DFT results

Compound  Symmetry  Case  Functional  Remark  Result
InGa5Te5Se  Cm, monoclinic  -  PBE+D3(BJ)  -  a 17.21 Å; unit-cell edge length b 4.087 Å; lattice constant c 10.37 Å; mass per unit volume 5.525 g/cm^3; mean nearest-neighbour distance 2.581 Å; conventional unit cell angle β 103.4 deg
TaV4Cr  F-43m  -  r2SCAN meta-GGA  -  DOS within ~0.4 eV of EF 0.588 states/eV per atom
GeSiO4(100) surface  P-421m, tetragonal  t_film = 4.3 Å  vdW-DF-C09  doubtful: it includes the strain energy of another functional's geometry  E_surf 1.4 J/m2
LaYO3 (lanthanum yttrium oxide)  Cm, monoclinic  ε_biaxial = +4.5%, strain plane (10-10)  DFT (PBE)  -  computed widest band gap in the vicinity of the Fermi level 3.984 eV; computed energy gap between occupied and unoccupied states 3.984 eV
GaSb (gallium antimonide)  -  -  optB88-vdW  -  mean atomic volume 30 A^3/atom
NbSe2 (niobium diselenide)  P63/mmc, hexagonal  two-dimensional (2D) nanosheet, number of layers: 1  PBE+D3(BJ)  -  formation energy from the elements -0.7 eV/atom
FeB-type YNi(010) surface  Pnma, orthorhombic  t_film = 6.1 Å  DFT (PBEsol)  -  mean nearest-neighbour distance 2.579 Å; slab thickness between the outermost nuclei 3.959 Å; shortest nearest-neighbor distance 2.398 Å
HfZrN2  P4/mmm  neutral Zr-on-Hf antisite, under -0.8% of biaxial strain in the (001) plane, 32-atom cell  DFT (PBEsol)  -  DOS within ~0.4 eV of EF 0.294 states/eV per atom
LiIrGa2  I4/mmm  neutral Li vacancy, under +1.5% of biaxial strain in the (001) plane, 32-atom cell  DFT (PBEsol)  -  mean outward relaxation of the nearest neighbours around the defect -0.047 Å; maximum host-atom displacement Δr_max 0.115 Å
WSnTeSe3  C2/m, monoclinic  -  r2SCAN meta-GGA  -  average distance from Te to its 3 nearest neighbors 2.909 Å; average distance from Se to its 3 nearest neighbors 2.661 Å
Cd2SSe  P3m1  (11-20) surface, 8.4 Å film  r2SCAN meta-GGA  -  E_surf 0.4 J/m2
TaNbS3Se  P3m1, trigonal  substitutional antimony impurity at the niobium site, substitution level 1/4  DFT-LDA  doubtful: it includes the strain energy of another functional's geometry  energy of substitution 4.2 eV
AgCdSb3  I4mm, tetragonal  two-dimensional (2D) nanosheet, number of layers: 1  r2SCAN+SOC  doubtful  electron work function 4.9 eV
NiCu2  -  film with its surfaces parallel to the (010) planes, ca. 7 Å thick  DFT (PBE)  -  electron work function 4.7 eV
Al4AsN3  Pm-3m  -  vdW-DF-cx  doubtful: it includes the strain energy of another functional's geometry  energy of mixing ΔE_mix (reference states: AlN and AlAs, both in space group Fm-3m) 752.9 meV per atom
NaFeAs (sodium iron arsenide)  P4/nmm, tetragonal  (100)-oriented surface, t_film = 5.9 Å  DFT (PBEsol)  doubtful: it includes the strain energy of another functional's geometry  E_surf 1.1 J/m2